Calculated properties

| Crystal | Case | Theory | Remark | Result |
|---|---|---|---|---|
| Cu2O(100) with bridging OH at an areal density of 5.6/nm², standing in for copper's native oxide | MoCl5 adsorbed on a full inhibitor layer of acetic acid (bound by AcOH + OH* → C2H3O2* + H2O; 5.6 per nm²), less one molecule per cell,, A = 1.43 nm² per cell | r²SCAN+rVV10 | - | shortest distance from the molecule's Cl to the surface's Cu 2.38 Å; shortest distance from the molecule's Mo to an inhibitor's O 2.12 Å; height of the precursor's Mo above the undisturbed layer's top heavy atom -0.4 Å; net Bader charge of the adsorbed molecule -0.95 e |
| bare Cu(111) | HfCl4 adsorbed on a full inhibitor layer of acetylacetone (enol) (bound by Hacac → C5H7O2* + ½ H2; 2.7 per nm²), 1.48 nm² cell | r²SCAN+rVV10 | the inhibitors move aside, over an unknown barrier | shortest distance from the molecule's Cl to the surface's Cu 2.37 Å; shortest distance from the molecule's Hf to an inhibitor's O 2.07 Å; height of the precursor's Hf above the undisturbed layer's top heavy atom -0.9 Å; net Bader charge of the adsorbed molecule -0.14 e |